DFT results

According to r2SCAN+rVV10, the reaction OH* + AcOH → OAc* + H2O (AcOH = acetic acid) on methylated a-SiO2 slab modeling SiOCH, bearing 2.8 Si-CH3 groups and 1.4 OH groups per nm² (1.45 nm² surface unit cell) (remark: one patch of a glass that a learned potential made; the slab may have a lower form) has a length of the new Si-O bond in the product of 1.66 Å.
According to r2SCAN+rVV10, the etch step (*Si)3SiF + MeOH(g) → (*Si)3Si(OCH3) + HF(g) (MeOH replacing F) on Si(111):F (1 F per top Si) (1.15 nm² supercell) has a length of the newly formed Si–O bond in the product of 1.63 Å.